Calculations on thallium tungsten molybdenum oxide (Tl<sub>2</sub>WMoO<sub>8</sub>) (space group P3) with r2SCAN+rVV10 yield a heat of formation of -1.75 eV atom⁻¹.